DFT results

## monoclinic VPt3SSe7 [Pm], neutral Se on the Pt site (Se_Pt) (site 3 of 3), supercell of 24 atoms
r2SCAN+D3(BJ) results
electronic DOS in a window of about ±0.4 eV centered on the Fermi energy: 0.341 states/eV per atom
spin polarization near EF: 41.17 %
net magnetic moment of the simulation cell (spin only): 3.13 μ_B
highest spin moment of any atom: 1.675 μ_B

## hexagonal Mg3Y3CuGe2 [P-62m], neutral interstitial H (H_i), supercell of 27 atoms
DFT-PBEsol results
electronic DOS in a window of about ±0.4 eV centered on the Fermi energy: 0.411 states/eV per atom

## rhombohedral Pd2Sn4Sb [R-3m], neutral Sn on the Sb site (Sn_Sb), supercell of 28 atoms
HISS results
electronic DOS in a window of about ±0.4 eV centered on the Fermi energy: 0.376 states/eV per atom

## L12 TaCo3 [Pm-3m], V substituting for Ta, 1 in 8
DFT-PBEsol results
electronic DOS in a window of about ±0.4 eV centered on the Fermi energy: 1.072 states/eV per atom

## tetragonal ZrTiPd2Cu2Al2 [P-4m2], neutral Cu on the Ti site (Cu_Ti), supercell of 32 atoms
DFT-r2SCAN results
electronic DOS in a window of about ±0.4 eV centered on the Fermi energy: 0.465 states/eV per atom

## monoclinic HfZr2NbZn8 [Cm], neutral Zn on the Zr site (Zn_Zr) (next to 1 Hf, 12 Zn and 3 Zr), supercell of 36 atoms
DFT-r2SCAN results
electronic DOS in a window of about ±0.4 eV centered on the Fermi energy: 0.735 states/eV per atom

## orthorhombic MgYCu [Pbcm]
AM05 results
electronic DOS in a window of about ±0.4 eV centered on the Fermi energy: 0.714 states/eV per atom

## Sn2Si4C3Ge3 [P1]
DFT (LDA) results
electronic DOS in a window of about ±0.4 eV centered on the Fermi energy: 0.184 states/eV per atom

## orthorhombic La2NTe [Cccm], neutral Te monovacancy (V_Te), supercell of 32 atoms
DFT-PBEsol results
electronic DOS in a window of about ±0.4 eV centered on the Fermi energy: 0.615 states/eV per atom

## monoclinic RhIr2Te6 [C2/m], Bi dopant on a Te site (Bi_Te) (next to 3 Ir), Bi doping level: 2.78%
DFT-r2SCAN results
electronic DOS in a window of about ±0.4 eV centered on the Fermi energy: 0.277 states/eV per atom

## trigonal Zr6NO [P-31c], neutral N monovacancy (V_N), supercell of 32 atoms
DFT-r2SCAN results
electronic DOS in a window of about ±0.4 eV centered on the Fermi energy: 0.631 states/eV per atom

## rhombohedral Zr2Ti2NbN5 [R3m], neutral Zr monovacancy (V_Zr) (site 2 of 2), supercell of 40 atoms
DFT-HSE06 results
remark: doubtful: the cells may differ in a second way, such as a distortion that only some of them made, so their differences needn't come from the stated change
electronic DOS in a window of about ±0.4 eV centered on the Fermi energy: 0.273 states/eV per atom

## monoclinic Sn2Si6C5Ge3 [Pm], neutral Ge on the Sn site (Ge_Sn) (next to 2 C), supercell of 32 atoms
DFT-r2SCAN results
electronic DOS in a window of about ±0.4 eV centered on the Fermi energy: 0.150 states/eV per atom

## orthorhombic Nb5Si3 [Fmmm], Pd dopant on a Si site (Pd_Si) (9-fold site), 1 out of 12
DFT-HSE06 results
electronic DOS in a window of about ±0.4 eV centered on the Fermi energy: 0.282 states/eV per atom

## tetragonal BaCrNiAs2 [I-4m2], neutral Cr monovacancy (V_Cr), supercell of 25 atoms
DFT-r2SCAN results
remark: doubtful
electronic DOS in a window of about ±0.4 eV centered on the Fermi energy: 0.444 states/eV per atom
spin polarization near EF: 36.71 %
net magnetic moment of the simulation cell (spin only): 4.354 μ_B
highest spin moment of any atom: 2.525 μ_B

## Y2AuZn5 [P21/m], neutral Zn vacancy (5-fold site), 32-atom cell
BLYP results
electronic DOS in a window of about ±0.4 eV centered on the Fermi energy: 0.571 states/eV per atom